When Cl_O in tetragonal SrTe₃O₈ (space group P4₂/m, tetragonal) (Wyckoff position 8k (0.19, 0.59, 0.19), at the defect's most favourable chemical potential limit) is calculated with r²SCAN with HSE06 band edges, the ΔHf (EF = E_VBM + Eg/2) is 1.88 eV. When half-Heusler IrHfSb (1 0 0) (outermost layer half a layer of Ir, subsurface HfSb, from the bulk band edges) is calculated with HSE06, the ionization potential is 4.58 eV. We ran r²SCAN on rhombohedral FeMn₃Si₄ (011̄2) (space group R3, rhombohedral) (outermost layer Si, subsurface MnSi and Fe) and found that its work function Φ is 4.96 eV. When Tiᵢ in orthorhombic Sn₇TiO₁₆ (space group Immm, orthorhombic) is calculated with r²SCAN with HSE06 band edges (remark: further charges may be stable), the donor level (0/+) above Ev is 3.37 eV and the donor level (0/+) below Ec is 0.02 eV. When Sr_Th in orthorhombic ThSrBr₆ (space group Pmma, orthorhombic) is calculated with r²SCAN+rVV10 with HSE06 band edges (remark: further charges may be stable), the luminescence band width at 300 K for capture of an electron by the defect with charge -1 is 0.61 eV. When hexagonal InNiLa₃S₇ (101̄0) (space group P6₃, hexagonal) (outermost layer half a layer of Ni, subsurface S, from the bulk band edges) is calculated with HSE06, the ionization potential is 6.28 eV. We ran r²SCAN on orthorhombic scandium monocarbide (2 1 0) (space group Pnma, orthorhombic) (outermost layer C, subsurface Sc) and found that its γ_surf is 1.69 J/m^2. We ran r²SCAN on orthorhombic PdBi₃O₇ (0 0 1) (space group C222₁, orthorhombic) (outermost layer Bi₂O₃, subsurface 2 O) and found that its work function Φ is 4.83 eV.